DFT results

When PdNiSi₂ (space group P4/mmm) (on the lattice of PdNiGa2) is calculated with HISS, the calculated band-gap energy is 0.0 eV.

We ran LDA on InSn₃C₃N (space group Pm) and found that its calculated band-gap energy is 0.5 eV.

When BSH (space group P21/m) is calculated with HSE06+D3, the calculated band-gap energy is 4.2 eV.

In the lab, HfGe2 (Cmcm) shows a band gap of 0 eV (a metal, no gap). We ran HSE06 on HfGe2 (space group P6222) and found that its calculated band-gap energy is 0.0 eV.

We ran HSE06 on ScInGaN₃ (space group P3m1) and found that its calculated band-gap energy is 2.8 eV.

When K₄AuICl₂ (space group P2/m) is calculated with DD-RSH-CAM, the calculated band-gap energy is 4.6 eV.

We ran WC on double perovskite Ba2ScNbO6 (space group Fm-3m) and found that its calculated band-gap energy is 2.7 eV.

When Mg2ScWS6 (space group R3) is calculated with HSE06 (remark: doubtful: the run may have ended in a false, metastable or unconverged electronic or spin state), the calculated band-gap energy is 0.0 eV.

We ran B1WC on PbAl₂O₄ (lead aluminate) (space group P6₃22) and found that its calculated band-gap energy is 4.4 eV.

We ran SCAN on double perovskite MgLa₂GeO₆ (at 5 GPa) and found that its calculated band-gap energy is 5.0 eV.

We ran HSE06 on SrCaAu₂Zn₂ (space group P3̄m1) and found that its calculated band-gap energy is 0.0 eV.

As measured, CdS0.8Te0.2 (alloy) has an optical gap of 2.0 eV (film, direct allowed transition, Tauc plot). We ran HSE06 on Cd5S4Te (space group I-4m2) and found that its calculated band-gap energy is 1.3 eV.

We ran r2SCAN on Ruddlesden-Popper Ba2SnO4 (space group I4/mmm) (-0.5% uniaxial strain along [001]) and found that its calculated band-gap energy is 3.4 eV.

We ran MS2 on Ga₄As₃Bi (space group P4̄3m) and found that its calculated band-gap energy is 0.0 eV.

When SrCaAuP (space group F4̄3m) is calculated with PBEsol, the calculated band-gap energy is 0.4 eV.

When Mo₂Ru₃ (space group I4/mmm) is calculated with WC, the calculated band-gap energy is 0.0 eV.